Calculated properties

Task: estimate the rev-vdW-DF2 result for a two-dimensional structure of nickel tin bromide NiSnBr$_{6}$ [R3, #146] (1L).
Answer: EA 5.40 eV

Task: estimate the DFT-LDA result for SnGe$_{5}$Si$_{2}$ [R3m, #160].
Answer: density of states N(E) averaged over approximately E$_{F}$ ± 0.4 eV 0.076 states/eV per atom

Q: What does vdW-DF-cx give for the point defect O$_{F}$ in perovskite NiKF$_{3}$ (16.7% O-doped) (remark: not the ground state; doubtful: the moment doesn't fit the electron count, so bands are partly filled on this k-mesh)?
A: The total spin magnetic moment of the cell is 3.575 μ_B and the highest spin magnetic moment among all atomic sites is 1.325 μ_B.

Q: What does HSE06 hybrid DFT give for the hafnium vanadium nitride Hf$_{3}$VN$_{4}$ [Cmmm, #65]?
A: The highest spin magnetic moment among all atomic sites is 1.849 μ_B.

Q: What does r2SCAN+D3(BJ) give for InSbSTe$_{2}$ [R3m, #160]?
A: The calculated E$_{g}$^dir is 1.057 eV.

Q: What does DFT (PBE) give for the barium hafnium oxide Ba$_{2}$HfO$_{4}$ [I4/mmm, #139]?
A: The average volume per atom is 17.1 Å³ per atom.

Q: What does AM05 give for the lanthanum yttrium nitride LaY$_{3}$N$_{4}$ [Pm$\bar{3}$m, #221]?
A: The calculated E$_{g}$ is 0.00 eV.

Task: estimate the HSE06 hybrid DFT result for chalcopyrite CuGaSe2 [I-42d].
Answer: calculated E$_{g}$^dir 1.148 eV
In experiments on it, the band gap is 1.67 eV (chalcopyrite, direct).